Calculated properties

monoclinic ZnCu2La8 (space group C2/m, No. 12) by r2SCAN -> energy of formation -0.1 eV per atom
triclinic Mg2Li2Si4O11 (space group P-1, No. 2) by r2SCAN -> hole mass (at 12° from [101]) 8.9 m_e, hole mass (at 15° from [11−1]) 20 m_e, hole mass (at 21° from b) 28 m_e
CaScAu2 (space group P4/mmm) by r2SCAN -> interband ε2 (0.5 eV) 51, interband ε2 (0.75 eV) 48, interband ε2 (1 eV) 14, interband ε2 (1.25 eV) 7.4, interband ε2 (1.5 eV) 6.8, interband ε2 (2 eV) 7.7
rhombohedral UCm6O12 (space group R-3, No. 148) by r2SCAN -> net moment 0.00 μB per formula unit